DFT results

r2SCAN gives Ru at the Σ3 (111)[1-10] STGB in bcc W (segregant areal density 1.44 nm^-2) (remark: this method missed its lab check) a segregation energy at the most stable site, relative to the most stable site in bulk W (negative = bound) of -1.54 eV.